Calculated properties

crystal; space group; case; functional; remark; result
CdCu2SiS2Te2; Fmm2, #42; -; HSE06; -; calculated band gap 1.19 eV
Cd5HgS4Se2; P3m1; neutral Cd vacancy (site 4 of 5), 36-atom cell; r2SCAN; doubtful: the moment doesn't fit the electron count, so bands are partly filled on this k-mesh; "net spin moment of the cell 1.556 μB; largest spin moment on one atom 0.267 μB"
CoIr3; Pmmm, #47; neutral Ir monovacancy (VIr) (next to 4 Co and 8 Ir), 32-atom supercell; N12; -; "density of states within about 0.4 eV of the Fermi level 1.287 states/eV per atom; spin polarisation near the Fermi level -7.82 %; net spin moment of the cell 9.488 μB; largest spin moment on one atom 1.179 μB"
Mg4Ag2Au4InHg; P2/m; -; r2SCAN+SOC; doubtful: it includes the strain energy of another functional's geometry; energy of formation -0.39 eV/atom
CuAgCs2O4; Amm2, #38; (010) facet, thickness t = 5.2 Å; PBEsol; -; surface energy 0.13 J/m2
BiPr2O2; I4/mmm, #139; (100) facet, thickness t = 5.9 Å; PBEsol; -; "mean distance to the nearest neighbour 2.395 Å; distance between the film's outermost nuclei 3.999 Å; shortest distance between two atoms 2.190 Å"
AlPt2; Fm-3m, #225; Ir atom occupying a Pt lattice site (IrPt), site fraction 1/16; r2SCAN; -; density of states within about 0.4 eV of the Fermi level 0.323 states/eV per atom
HgSn2S3; I4/mmm, #139; (100) facet, thickness t = 3.9 Å; PBEsol; -; electron affinity 4.31 eV